First-principles data

| Crystal | Space group | System | Functional | Remark | Result |
|---|---|---|---|---|---|
| ScRhH6 | R-3m | - | PBEsol | - | volume 7.0 Å3/atom |
| YAg7O12 | Im-3 | - | SevenNet-l3i5 (machine-learned potential) | - | softest optical mode frequency at q = 0 (negative if unstable) -99.85 1/cm |
| CoNi3Al4 | Pmmm | -1% biaxial strain in the (100) plane | LAK | - | calculated E_gap 0.00 eV |
| Ti4NiAl5 | P4/mmm | - | optB88-vdW | - | D(E) averaged from about 0.2 eV below to about 0.2 eV above E_F 0.723 states/eV per atom |
| BaPtO3 | Cmcm | - | SCAN+rVV10 | - | formation enthalpy -1.77 eV atom⁻¹ |
| Au4Ni | I4/mmm | on the lattice of Pd4Ni | HSE06 | - | D(E) averaged from about 0.2 eV below to about 0.2 eV above E_F 0.296 states/eV per atom |
| La2CoAg | P2/m | - | PET-OMat-S (machine-learned potential) | - | softest optical mode frequency at q = 0 (negative if unstable) 42.30 1/cm |
| CoAu3In3Sn | Pmm2 | spins alternating (100) planes | PBEsol | - | volume 19.4 Å3/atom |
| Ni9GaGe2 | I4/mmm | I4/mmm order with 56% unlike pairs | r2SCAN | - | D(E) averaged from about 0.4 eV below to about 0.4 eV above E_F 0.625 states/eV per atom; spin polarization near the Fermi level -32.49 %; highest spin moment of any atom 0.220 μ_B; E − E(P4/mmm ordering) -0.014 meV atom⁻¹ |
| NbPt6Sn | P4/mmm | - | MACE-MPA-0 (machine-learned potential) | - | formation enthalpy -0.51 eV atom⁻¹ |
| Ba2Au3Pb4As | P-4m2 | - | r2SCAN+SOC | doubtful | D(E) averaged from about 0.2 eV below to about 0.2 eV above E_F 0.445 states/eV per atom |
| Sn7S5Se2 | C2/m | - | r2SCAN | - | mean bond length between the Sn site and its 6 nearest neighbours 2.936 angstrom |